First-principles data

Q: What does r2SCAN+rVV10 give for W2NbMoGe2Si6 (Pm) (remark: doubtful: it includes the strain energy of another functional's geometry)?
A: The mixing enthalpy with respect to Pm WMoGeSi3 and Pm WNbGeSi3 is 3.774 meV atom⁻¹.